Calculated properties

With PET-OMat-S (machine-learned potential), we obtain for intermetallic TiIrCuAl5 (P3m1) a G_Hill of 54.56 GPa, a Young's modulus E in the Hill approximation of 142.2 GPa, a C11 of 193.9 GPa, a C12 of 88.99 GPa, a C13 of 78.35 GPa and a C33 of 205.2 GPa.
With rev-vdW-DF2, we obtain for As4S3Te3 (Cm) an effective mass of electrons of 0.16 mₑ.
With DFT (PBEsol), we obtain for BaCdO2 (barium cadmium oxide) (P3_121) an effective mass of electrons of 0.40 mₑ.
With DFT (PBEsol), we obtain for TbPtC2 (Amm2) (-1% uniaxial strain along [100]) a longest C–neighbour distance in the first coordination sphere of 1.374 Å and a mean lateral strain ε_lat of 0.105 %.
Calculations on LaB4C4 (P-6m2) with r2SCAN meta-GGA yield a ΔEf of -0.21 eV per atom.
With EAM (force field), we obtain for intermetallic Zr5Ni4Al (P4/m) a lowest zone-center optical phonon frequency (negative if imaginary) of 84.04 cm^-1.
With MACE-MPA-0 (machine-learned potential), we obtain for intermetallic Sr2AuAl (Amm2) a G_Hill of 13.32 GPa, a Young's modulus E in the Hill approximation of 34.61 GPa, an isotropic Poisson ratio (VRH) of 0.299, a longitudinal acoustic velocity (polycrystalline average) of 2.989 km s⁻¹, an aggregate shear-wave velocity VS of 1.601 km s⁻¹ and a θD from the mean sound velocity of 167.9 K.
With r2SCAN meta-GGA, we obtain for intermetallic Ti4ZnRh (P4/nmm) a cell volume per atom of 15.7 Å^3/atom.
With MS0, we obtain for ScCo2Si2 (scandium cobalt silicide) (I4/mmm) a density of states within about 0.4 eV of the Fermi energy of 0.356 states/eV per atom.
Calculations on intermetallic Ti2Ag3 (I4/mmm) (P = 5 GPa) with HSEsol yield a calculated band gap Eg of 0.00 eV.
With r2SCAN meta-GGA, we obtain for CdMg3N2O (P4/mmm) a B0 of 123 GPa.
Calculations on intermetallic MnFe4Co2Pt (I4/mmm) (at the lattice parameters of MnFe4Co2Ni) with DFT (PBEsol) (remark: doubtful) yield a magnetocrystalline anisotropy energy (positive for an easy axis) of -0.005 meV/atom and a magnetocrystalline anisotropy constant K (K > 0 for an easy axis) of -0.074 MJ/m³.
Calculations on K2LaNb5O15 (potassium lanthanum niobium oxide) (P4/mbm) (-2.4% isotropic strain within the (001) plane) with r2SCAN meta-GGA (remark: doubtful: two programs disagree under PBEsol) yield a direction-averaged hole mass mh (harmonic mean) of 3.271 mₑ.
Calculations on ZrTe (zirconium telluride) (Fm-3m) with rMS-RPBEl yield a density of states within about 0.2 eV of the Fermi energy of 1.004 states/eV per atom, a mean Fermi speed of 5.932 10⁵ m/s and a relative energy E_rel (reference: P-6m2 structure) of 452.9 meV/atom.
Calculations on C4N5S3 (P-1) (+1% biaxial strain in the (100) plane) with HSE06+D3(BJ) yield a calculated band gap Eg of 0.00 eV.
Calculations on Mo3VS8 (molybdenum vanadium sulfide) (P6_3/mmc) with HSE06 hybrid DFT yield a density of states within about 0.4 eV of the Fermi energy of 0.245 states/eV per atom.
Calculations on intermetallic IrAl8 (I4/mmm) (-0.75% isotropic strain within the (110) plane) with r2SCAN meta-GGA yield a strain perpendicular to the (110) plane of 0.576 %.
With r2SCAN meta-GGA, we obtain for intermetallic Ag8Al3Ga3 (Pm) (29% unlike-species pairs, Pm ordering) a D_calc of 8.131 g/cm^3, a mean nearest-neighbour distance of 2.778 Å, a unit-cell parameter a of 5.080 Å, a lattice constant b of 2.954 Å, a cell length c of 15.78 Å and a conventional unit cell angle β of 96.02 deg.
Calculations on Ta11Cr (Cmmm) (-0.8% biaxial strain in the (100) plane) with DFT (PBEsol) yield a density of states within about 0.4 eV of the Fermi energy of 1.242 states/eV per atom, an E_strain of 2.116 meV/atom and an average in-plane stress (tensile positive) of -2.246 GPa.
With MACE-MPA-0 (machine-learned potential), we obtain for CdAg2GeS3Te (Cm) (remark: without LO-TO splitting) a highest optical phonon frequency at Γ of 313 cm^-1.
With vdW-DF3-opt1, we obtain for CrP2 (P-6m2) a G_Hill of 78.18 GPa, a Young's modulus E in the Hill approximation of 198.4 GPa, a C11 of 185.7 GPa, a C12 of 90.10 GPa, a C13 of 90.08 GPa and a C33 of 472.9 GPa.
Calculations on intermetallic Fe2Pt (P-3m1) (P = 5 GPa) with r2SCAN meta-GGA yield a magnetization M of 2.19 μ_B/atom.
With HSE06 hybrid DFT, we obtain for SnMg3Se2Te2 (R3m) (+2.4% isotropic strain within the (11-20) plane) a calculated minimum direct band gap of 1.756 eV.
With HSE06+D3(BJ), we obtain for Pt5SSe8Te (P3m1) (+1% isotropic strain within the (0001) plane) a density of states within about 0.4 eV of the Fermi energy of 0.235 states/eV per atom.